Calculated properties

La₈Sb₅Te (#82), V_Sb (q = 0) center (site 1 of 2), 28-atom cell, from the pure elements; r2SCAN meta-GGA; formation enthalpy: 4.09 eV